Calculated properties

- adsorbate-free Si(001)-(2x1), band of the Ge-Si stretch of SiH3 bonded to Ge (mixed with the motion of the slab's own bonds; one mode per cell) at the reacting site after the step SiH4(g) → SiH3* + H* (at neighbouring atoms of two dimers in one row (bare Ge and bare Ge)), supercell cross-section 2.4 nm²: rev-vdW-DF2 (remark: not checked against measurements; the product may have lower forms) surface-normal component of the infrared intensity per cell 0.0 km/mol
- α-cristobalite SiO$_2$(101) surface with 4.9 single silanol groups per nm², band of the Hf-N stretch of N bonded to two C and Hf (mixed with the rock of CH3 bonded to N; one mode per cell) at the reacting site after the step O-Hf(C5H5)(NMe2)2* → O-HfH(C5H5)(NMe2)* + MeN=CH2 (earlier: HfCp(NMe2)3 binds at O-H and loses NMe2 as HNMe2), supercell cross-section 1.6 nm²: r2SCAN+rVV10 (remark: not checked against measurements; the product may have lower forms) surface-normal component of the infrared intensity per cell 2.1 km/mol
- β-Si$_3$N$_4$(0001) with surface densities of 6.0 nm⁻² for NH$_2$ and 6.0 nm⁻² for NH, band of the antisymmetric N-H stretch of weakly hydrogen-bonded NH2 bonded to Si (5 modes per cell) at the reacting site before the step N-H* + Hf(NMe2)4 → N-Hf(NMe2)3* + HNMe2, supercell cross-section 1.5 nm²: PBEsol (remark: not checked against measurements) surface-normal component of the infrared intensity per cell 38 km/mol
- OH-terminated α-Al$_2$O$_3$(0001) with 15.3 bridging OH nm⁻², band of the Al-O stretch of OH bonded to two Al (mixed with the motion of the slab's own bonds; one mode per cell) at the reacting site after the step O-HfCl3* + H2O → O-HfCl2(OH)* + HCl (earlier: HfCl4 binds at O-H and loses Cl as HCl), supercell cross-section 1.4 nm²: PBEsol (remark: not checked against measurements; the product may have lower forms; less sure, as it couples to atoms that were held; rough, from few k-points) per-cell infrared absorption intensity summed over x and y in the surface plane 310 km/mol